Computed values

Cs3NaS (Pm-3m) by DFT-HSE06 -> calculated band gap 0.61 eV
Pb6SSe5 (C2/m, #12), -0.5% equibiaxial strain in (100) by DFT-r2SCAN -> lowest optical phonon at the zone centre (negative if imaginary) 18.89 cm⁻¹
Rb2NaTlI4 (P2/m, #10) by DFT (LDA) -> bulk modulus 18 GPa
Sr3CaSO3 (Pm-3m, #221) by DFT-PBEsol -> volume 19.1 Å³/atom